La3 S1 Se2 Te3 Tl3 (space group Cm)
functional: PBEsol
polycrystalline P-wave velocity: 2.943 km s⁻¹
S-wave velocity of the polycrystalline material: 1.641 km s⁻¹
θD^el: 169.7 K

Al1 Cu2 In1 S1 Se3 (space group P1)
functional: PBEsol
polycrystalline P-wave velocity: 4.565 km s⁻¹
S-wave velocity of the polycrystalline material: 2.284 km s⁻¹
θD^el: 273.2 K

Mg6 S8 Zr1 (space group Fm-3m)
functional: PET-OMAD-S+D3(BJ) (machine-learned potential)
polycrystalline P-wave velocity: 6.944 km s⁻¹
S-wave velocity of the polycrystalline material: 4.147 km s⁻¹
θD^el: 523.6 K

MnIr7 (space group Fm-3m)
functional: HSE06
remark: not the ground state; doubtful
polycrystalline P-wave velocity: 5.448 km s⁻¹
S-wave velocity of the polycrystalline material: 3.154 km s⁻¹
θD^el: 431.6 K

Cu1 La1 Mg1 Zn1 (space group F-43m)
functional: SevenNet-l3i5 (machine-learned potential)
polycrystalline P-wave velocity: 4.024 km s⁻¹
S-wave velocity of the polycrystalline material: 2.046 km s⁻¹
θD^el: 246.1 K

Ba2 Hf1 O6 Ta1 (space group Fm-3m)
functional: PET-OMAD-S (machine-learned potential)
polycrystalline P-wave velocity: 5.977 km s⁻¹
S-wave velocity of the polycrystalline material: 3.358 km s⁻¹
θD^el: 462.6 K

Ag3 P1 S4 (space group P-43m)
functional: PET-OMAD-S (machine-learned potential)
polycrystalline P-wave velocity: 4.307 km s⁻¹
S-wave velocity of the polycrystalline material: 1.970 km s⁻¹
θD^el: 240.0 K

ordered Si1.5Ge0.5C3 (space group Cm)
functional: PBEsol
polycrystalline P-wave velocity: 9.700 km s⁻¹
S-wave velocity of the polycrystalline material: 5.475 km s⁻¹
θD^el: 841.0 K

Cu4 Ga2 Ni1 Pt5 (space group C2/m)
functional: PBEsol
polycrystalline P-wave velocity: 4.580 km s⁻¹
S-wave velocity of the polycrystalline material: 2.208 km s⁻¹
θD^el: 312.5 K

VMnRu2 (space group P4/mmm)
functional: PBEsol
polycrystalline P-wave velocity: 6.455 km s⁻¹
S-wave velocity of the polycrystalline material: 3.411 km s⁻¹
θD^el: 483.1 K

ordered InAs0.25P0.75 (space group Cm)
functional: GFN1-xTB (tight binding)
polycrystalline P-wave velocity: 4.409 km s⁻¹
S-wave velocity of the polycrystalline material: 2.172 km s⁻¹
θD^el: 242.1 K

Bi1 La1 Pd1 (space group F-43m)
functional: PET-OMAD-S (machine-learned potential)
polycrystalline P-wave velocity: 3.389 km s⁻¹
S-wave velocity of the polycrystalline material: 1.846 km s⁻¹
θD^el: 204.5 K